| Formula | Symmetry | Case | Method | Remark | Result | experiment |
|---|---|---|---|---|---|---|
| HfSe2TaTe2 | Pm, #6 | S on the Se site (next to 2 Hf and 1 Ta), 1 in 8 | PBE+D3(BJ) | - | ΔE_sub -0.53 eV | - |
| CsRbI2 | R-3m | - | DFT (PBE) | - | wavenumber of the lowest-lying optical phonon at the Brillouin zone centre (negative if imaginary) 43.90 1/cm | - |
| CsCl-type CoFe(110) surface | - | 5.9 Å film | MACE-MPA-0 (machine-learned potential) | - | specific surface energy 2.38 J/m2 | - |
| FeNbSb half-Heusler(110) surface | - | 4.2 Å film | DFT (r2SCAN) | - | ⟨d_NN⟩ 2.327 angstrom; film thickness (nucleus to nucleus) 2.605 angstrom; shortest nearest-neighbor distance 2.191 angstrom | - |
| rhombohedral BN | - | atomically thin sheet, 5 layers | DFT (PBEsol) | - | m_h* (harmonic average over directions) 1.101 m_e | - |
| zirconium nitride (Zr2N) | P4_2/mnm, #136 | (001) surface, 8.2 Å film | DFT (LDA) | - | density of states N(E) averaged over approximately E_F ± 0.2 eV 0.899 states/eV per atom | - |
| scandium indium aluminum nitride (Sc2InAl2N5) | R-3m, #166 | neutral N monovacancy (next to 3 Al and 3 Sc), 40-atom cell, from the pure elements | PET-OMat-S (machine-learned potential) | - | defect formation enthalpy ΔH_f 3.97 eV | - |
| strontium copper oxide (SrCu2O2) | Fddd, #70 | Cl on the O site, 1 in 12 | DFT (PBE) | doubtful: the moment doesn't fit the electron count, so bands are partly filled on this k-mesh | total magnetic moment per cell 0.780 μB; largest atomic spin magnetic moment 0.113 μB | - |
| CaCdF4 | R-3m | (11-20) surface, 7.6 Å film | DFT (PBE) | - | calculated E_g 4.06 eV | - |
| PtAg intermetallic | P-6m2, #187 | - | DFT (PBE) | - | cell parameter a 2.810 angstrom; lattice constant c 4.814 angstrom | - |
| Mg3ZnO4 | P4/mmm | (110) surface, 8.5 Å film | PBE+D3(BJ) | - | calculated E_g 2.41 eV | - |
| Cu2Al3 intermetallic | P-3m1, #164 | (10-11) surface, 8.8 Å film | DFT (PBE) | - | calculated E_g 0.00 eV | - |
| AlCu intermetallic | R-3m, #166 | (10-10) surface, 4.8 Å film | EAM (force field) | - | specific surface energy 1.35 J/m2 | - |
| Ba3GaN3 | - | (0001) film, about 8 Å thick (on the ordered crystal's own axes), with In for the outermost Ga | hybrid DFT (HSE06) | - | calculated smallest valence-to-conduction band gap at the same k-point 1.618 eV | - |
| hexagonal LaCl3 | P63/m | (0001) surface, 10.8 Å film | PET-OMat-S (machine-learned potential) | - | specific surface energy 0.31 J/m2 | - |
| gallium aluminum phosphide (Ga4AlP5) | I-4, #82 | (100) surface, 4.4 Å film | PBE+D3 | - | vacuum work function 4.18 eV | - |
| C2KLaO6(100) surface | Pmn2_1, #31 | 10.2 Å film | DFT (PBE) | doubtful: it includes the strain energy of another functional's geometry | specific surface energy 0.67 J/m2 | - |
| AuGa intermetallic | Pnma, #62 | (001) surface, 16.1 Å film | PBE+D4 | doubtful | density of states N(E) averaged over approximately E_F ± 0.2 eV 0.351 states/eV per atom | - |
| cobalt titanium oxide (CoTiO3) | R-3, #148 | (0001) surface, 9.3 Å film | DFT (PBE) | - | specific surface energy 0.72 J/m2 | - |
| AsGa6P5 | P3m1, #156 | neutral Ga on the P site (site 3 of 5), 36-atom cell | DFT (PBEsol) | - | average outward breathing displacement of the defect's nearest neighbours 0.057 angstrom; maximum host-atom displacement Δr_max 0.088 angstrom | - |
| Co2Cu2Al | I4/mmm | (001) surface, 7.3 Å film | DFT (PBE) | - | density of states N(E) averaged over approximately E_F ± 0.2 eV 1.232 states/eV per atom; spin polarization near E_F -73.24 %; largest atomic spin magnetic moment 0.770 μB | - |
| TaWMo intermetallic | Fmm2, #42 | (010) surface, 6.9 Å film | DFT (PBE) | - | vacuum work function 4.77 eV | - |
| Ga5PSb4 | R3m | Ge substituting for Ga (site 3 of 5), 6.67% Ge | DFT (PBE) | - | density of states N(E) averaged over approximately E_F ± 0.4 eV 0.122 states/eV per atom | - |
| low quartz (O2Si) | - | (0001) surface, 5.5 Å film | DFT (PBEsol) | - | electron affinity χ 4.77 eV | O2Si (phase not stated): electron affinity = 0.9 eV |
| Hf2GaAl intermetallic | Cmmm, #65 | - | PW91 | - | calculated E_g 0.00 eV | - |
| magnesium oxide (MgO2) | R-3m, #166 | (11-20) surface, 6.3 Å film | DFT (PBE) | - | ionization potential 4.74 eV | - |
| GaO8P2Sc | P-4, #81 | - | SevenNet-l3i5 (machine-learned potential) | - | incompressibility 19 GPa | - |
| Al3As2Sb(100) surface | I-4m2, #119 | 8.3 Å film | rSCAN | doubtful: it includes the strain energy of another functional's geometry | specific surface energy 0.73 J/m2 | - |
| TiNbO4 | Cmmm | (010) surface, 10.2 Å film | DFT (PBE) | - | ⟨d_NN⟩ 1.948 angstrom; film thickness (nucleus to nucleus) 9.415 angstrom; shortest nearest-neighbor distance 1.834 angstrom | - |
| HfZrC2 | P-6m2 | (11-20) surface, 6.7 Å film | DFT (r2SCAN) | - | density of states N(E) averaged over approximately E_F ± 0.2 eV 0.453 states/eV per atom | - |
| chalcopyrite CuInSe2(110) surface | - | 4.2 Å film | PBE+D3 | - | electron affinity χ 4.05 eV | CuInSe2 (I-42d): electron affinity = 4.58 eV |
| 1T-SSeTi | - | atomically thin sheet, 1 layer | r²SCAN+SOC | doubtful: it includes the strain energy of another functional's geometry | cleaving energy 0.08 J/m2 | - |